* rutile TiO2 (space group P4_2/mnm), substitutional Zn on the Ti site, charge -1, spin 1/2, about Cs symmetry, nucleus: Ti with 6 O at 1.83 to 2.09 Å, 2.09 Å from the atom with the most spin: PBEsol on HSE06 geometries (remark: this charge is never the stable one) ⁴⁷Ti Fermi contact term a_iso 2.18 MHz, axial component of the ⁴⁷Ti hyperfine tensor, (A∥ − a_iso)/2 -0.12 MHz, ⁴⁷Ti quadrupolar coupling constant -19.1 MHz, net spin within the atom's Voronoi cell -0.017 electrons